Computed values

LaPd2GeSb (space group P4/nmm) was studied in PET-OMat-S (machine-learned potential) (remark: without LO-TO splitting), where its highest zone-center phonon frequency equals 212 cm⁻¹.
Within PET-MAD-S 1.6 (machine-learned potential), Sc2In2S (space group R-3m) (remark: without LO-TO splitting) is found to have a highest zone-center phonon frequency of 350 cm⁻¹.
Within PET-MAD-S 1.6 (machine-learned potential), Fr3As (francium arsenide) (space group #194) (remark: without LO-TO splitting) is found to have a highest zone-center phonon frequency of 100 cm⁻¹.
Zn2CdSTe2 (space group #119) was studied in Stillinger-Weber (force field) (remark: without LO-TO splitting), where its highest zone-center phonon frequency equals 405 cm⁻¹.
Cs2NH5 (space group #8) was studied in PBEsol (remark: without LO-TO splitting), where its highest zone-center phonon frequency equals 3197 cm⁻¹.
intermetallic Cu7In6 (space group #166) was studied in PET-MAD-S 1.6 (machine-learned potential) (remark: without LO-TO splitting), where its highest zone-center phonon frequency equals 203 cm⁻¹.
Sn5SSe4 (space group C2/m) was studied in PET-MAD-S 1.6 (machine-learned potential) (remark: without LO-TO splitting), where its highest zone-center phonon frequency equals 167 cm⁻¹.
Na4InBr5 (space group I4/m) was studied in PBEsol (remark: without LO-TO splitting), where its highest zone-center phonon frequency equals 168 cm⁻¹.